First-principles data

ordered CdSe₀.₅Te₀.₅ (I4̄2d, No. 122), bismuth dopant on a tellurium site, 1 in 8 / DD-RSH-CAM (remark: doubtful) / calculated widest gap near the Fermi level 0.495 eV / net spin moment of the cell 1 μB
SrInGaO₄ (Imma, No. 74) / SOGGA11 / formation energy -1.59 eV per atom
ordered Ba₀.₅Ca₀.₅ (P4/nmm, No. 129), (100) facet, 14.0 Å film / HSE12s (remark: doubtful: it includes the strain energy of another functional's geometry) / surface energy 0.38 J/m²
NbTi₂Si₃C₆ (P3m1, No. 156), indium dopant on a titanium site (site 1 of 2), 1 in 6 / AM05 / density of states within about 0.4 eV of the Fermi level 0.198 states/eV per atom
Y₃NiSn₅ (P6̄2m, No. 189), (101̄0) facet, 19.9 Å film / DFT (PBEsol) / work function 3.39 eV
La2PdZn4Ga3 (P-4m2), neutral Zn interstitial, 30-atom cell / hybrid DFT (HSE06) / density of states within about 0.4 eV of the Fermi level 0.338 states/eV per atom
AlB2 (P6/mmm), (10-11) surface, 18.3 Å film / optB88-vdW (remark: doubtful: it includes the strain energy of another functional's geometry) / surface energy 1.60 J/m²
Ni3Si (Pm-3m), Ti substituting for Si, 1 in 8 / DFT (r2SCAN) / density of states within about 0.4 eV of the Fermi level 0.604 states/eV per atom